DFT results

Crystal & Space group & Case & Theory & Remark & Smallest-magnitude principal component of the indium-115 hyperfine interaction [MHz] & ¹¹⁵In A-tensor principal component (middle in magnitude) [MHz] & Largest-magnitude principal value of the ¹¹⁵In hyperfine tensor [MHz] \\
\hline
bixbyite In2O3 & Ia-3 & Mg on In's site next to N on O's site, charge +2, spin 1, on the In site with 6 O at a mean 2.19 Å, about C1 symmetry, nucleus: In with 5 O at 2.09 to 2.19 Å and 1 N at 2.55 Å, 2.55 Å from the atom with the most spin & HSE06 & the isotropic part lacks core polarization & -10.1 & -27.3 & -28.5 \\